DFT results

Q: What does r2SCAN give for La2ScRh4Sn3 (space group P-4m2)?
A: The imaginary dielectric function ε2 (interband only) at 3 eV is 13 and the imaginary dielectric function ε2 (interband only) at 5 eV is 7.3.

Q: What does r2SCAN give for Ti8RhPd3 (space group P4/mmm)?
A: The imaginary dielectric function ε2 (interband only) at 3 eV is 12 and the imaginary dielectric function ε2 (interband only) at 5 eV is 10.